crystal  system  theory  remark  E_B(N 1s) (adsorbate-free surface E_vac = 0, calibrated to one experimental line) [eV]
α-cristobalite SiO2(101) surface with 4.9 single silanol groups per nm²  N atom (in a molecule with no bond to the surface; bonded to 2 C and Si; accepting an H bond from O) of intact adsorbed trimethyl(pyrrolidino)silane, surface coverage 0.61 nm⁻²  HSE06 ΔSCF on r²SCAN+rVV10 geometries  its lab check passed, but had no case like this  404.16